Task: estimate the MACE-MPA-0 (machine-learned potential) result for cubic CsHgCl₃ (Pm-3m, no. 221).
Answer: longitudinal acoustic velocity (polycrystalline average) 3.111 km/s, polycrystalline transverse sound velocity 1.557 km/s and θD from elastic constants 164.4 K